Calculated properties

## clean, 2×1-reconstructed (001) face of silicon, band of the twist of SiH2 bonded to C and Ge (mixed with the rock of CH3 bonded to Si; one mode per cell) at the reacting site after the step SiH3CH3(g) → SiH2CH3* + H* (at neighbouring atoms of two dimers in one row (bare Si and bare Ge)), lateral cell size 2.4 nm²
DFT (PBEsol) results
remark: the product may have lower forms
ν̃_harm: 573 1/cm

## α-cristobalite SiO2(101) with a single-silanol density of 4.9 nm⁻², band of the O-H stretch of weakly hydrogen-bonded OH bonded to Si (2 modes per cell) at the reacting site before the step O-H* + HfBr4 → O-HfBr3* + HBr, lateral cell size 1.6 nm²
rev-vdW-DF2 results
remark: such values missed their lab check in r2SCAN+rVV10
mean harmonic wavenumber weighted by IR intensity: 3539 1/cm